α-cristobalite SiO2(101) with 4.9 single silanols per nm², band of the Hf-Cl stretch of Cl bonded to Hf (the higher in wavenumber of 2 such; one mode per cell) at the reacting site after the step O-HfCl3* + MeOH → O-HfCl2(OMe)* + HCl (earlier: HfCl4 binds at O-H and loses Cl as HCl), 1.6 nm² cell by r2SCAN+rVV10 (remark: such values missed their lab check in r2SCAN+rVV10; the product may have lower forms; less sure, as it couples to atoms that were held) → harmonic vibrational wavenumber ν̃ 370 1/cm, harmonic frequency of the deuterated isotopologue (D replacing H) 369 1/cm
hydroxylated monoclinic HfO2(-111) surface (2.3 terminal OH/nm², 2.3 bridging OH/nm²), C atom (in C5O5W; bonded to O and W; C-O 1.15 Å, C-W 1.97 Å) of the adsorbed product of the step W(CO)6 → W(CO)5* + CO, surface coverage 0.76 nm⁻² by r2SCAN on r2SCAN+rVV10 geometries (remark: the product may have lower forms) → ground-state Bader charge of C 0.81 e, Bader charge on core-ionised C, counting the hole's positive charge 0.23 e, number of electrons gained by the adsorbate on core-hole formation from Bader analysis, which overestimates the charge transfer 0.16
aluminium nitride, Ca-on-Al substitution paired with a Hf-on-Al substitution (Ca(Al)–Hf(Al)), net charge 0 e by DFT (r2SCAN) (remark: such values missed their lab check) → defect-induced change in the 1s binding energy of one nitrogen atom 4.3 Å from the center of the defect (initial-state model, relative to the perfect crystal) 0.70 eV
Ru (Fm-3m), (311) surface, 16.0 Å slab, relaxed in the 1×1 cell, cut between atomic planes 1.14 Å apart, for the Ru atom 0.99 Å below the outermost atom by DFT (r2SCAN) (remark: r2SCAN probably overstates the clean faces' magnetism) → outward relaxation relative to the bulk-terminated position 0.00 angstrom, displacement parallel to the surface from the ideal bulk site 0.03 angstrom, q_Bader -0.01 e, shortest Ru-Ru interatomic distance 2.574 angstrom